First-principles data

formula & system & functional & remark & thermochemical onset at 0 K [eV] \\
\hline
reaction C$_{2}$F$_{4}$(g) + e⁻ → CF$_{2}$⁺(g) + CF$_{2}$⁻(g) + e⁻ & parent molecule: tetrafluoroethylene & ωB97M-V//ωB97X-D3(BJ) & not checked against measurements & 14.04 \\